{"formula": "a-HfO₂ on a-Al₂O₃", "case": "O atom (bonded to 2 Al at 1.78 to 1.79 Å and 1 Hf at 2.04 Å; 3.3 Å from the defect's centre; 1.0 Å into the amorphous Al2O3 from the interface) at interstitial H (charge +1; 0.6 Å into the amorphous HfO2 from the interface) in a stack", "xc": "r2SCAN ΔSCF on HSE06 geometries", "remark": "atoms' shifts narrowly missed their lab check; one small model of the interface; includes a wider rearrangement of the stack", "defect-induced shift in the O 1s binding energy of the same atom [eV]": 0.14}